t-HfO2:Gd (P42/nmc) with 6.25% Gd on the cation sublattice and 1.56% charge-compensating V_O on the O sublattice, film constrained in plane to the (001) net of the polar phase, biaxially strained by -1%, own lowest-energy orientation, alloy modeled by one Hf30Gd2O63 SQS by DFT-LDA (remark: not checked against measurements; the tetragonal cell is distorted, and is tetragonal only on average) -> middle edge of the pseudocubic cell 5.066 Å